First-principles data

With HSE06+D3, we obtain for a free-standing 2D crystal of trigonal Mg2Ga2S5 (P-3m1) (number of layers: 1) a cleavage energy of 0.22 J/m².